First-principles data

[HSE] lead sulfide (PbS₃) (space group P4̄2₁m): computed Eg (direct) = 1.54 eV, computed fundamental gap including spin–orbit effects = 0.78 eV
[r2SCAN+rVV10] TlScTe2 (space group P63/mmc): computed Eg (direct) = 0.97 eV
[HSE] layered LiCoO2 (space group R-3m): computed Eg (direct) = 4.32 eV
[HSE] YOBr (space group R3̄m): computed Eg (direct) = 5.39 eV
[HSE] KP7 (space group P21/m): computed Eg (direct) = 2.20 eV
[r²SCAN] LuAsO₄ (space group Cmcm): computed Eg (direct) = 4.28 eV
[r²SCAN] bismuth aluminum oxide (BiAlO₃) (space group P4mm): computed Eg (direct) = 3.00 eV
[HSE] calcium yttrium telluride (CaY₂Te₄) (space group P2/m): computed Eg (direct) = 1.22 eV